orthorhombic germanium monosulfide in Pnma (ε$_{biax}$ = +2.4% in the (100) plane, all other strains zero) was studied in revPBE, where its effective mass of electrons equals 0.31 m₀. Within WC, Sc$_{3}$AlO$_{6}$ in R3 is found to have an effective mass of electrons of 2.40 m₀.